Crystal, Space group, System, expt., Theory, Remark, Result
In₃BAs₃Sb, Pmm2, -, -, HSE, -, "average DOS within approximately ±0.2 eV of the Fermi level 0.018 states/eV per atom; Voigt–Reuss–Hill shear modulus 28.47 GPa; modulus of elasticity (Hill average) 73.82 GPa; Poisson's ratio from the Hill-averaged bulk and shear moduli 0.296; empirical-model Hv 4.299 GPa; speed of sound (longitudinal, polycrystalline) 4.148 km s⁻¹"
zinc-blende AlP, F-43m, -0.5% biaxial strain in the (110) plane, "unstrained AlP (zincblende, F-43m): refractive index 3 (298 K)", HSE06+BSE, -, refractive index n at 589 nm with electron-hole interaction 3.107
Mg₃ZnO₄, Pmmm, -2% uniaxial strain along [010], -, PET-OMAD-S+D3(BJ) (machine-learned potential), -, mean atomic volume 9.2 Å3/atom
TiCrNiAl, F4̄3m, +2.4% uniaxial strain along [001], -, r²SCAN, without LO-TO splitting, highest Γ-point phonon frequency 321 cm⁻¹
Ga₂Al₄N₅P, P3m1, +2.25% biaxial strain in the (11-20) plane, -, r2SCAN+rVV10, -, mean atomic volume 12.4 Å3/atom
LiIr₂, Fd3̄m, -, -, HSE, -, ΔEf 0.19 eV atom⁻¹
MgCdO₂, I4̄2d, -, -, TPSSh, -, mean atomic volume 14.0 Å3/atom
ScCoSi, P4/nmm, on the lattice of LuCoSi, -, HSE, -, calculated VBM–CBM gap 0.00 eV